First-principles data

According to r²SCAN, GaZn$_2$CuS$_4$ [I$\bar{4}$2m] has a calculated least direct gap of 1.73 eV.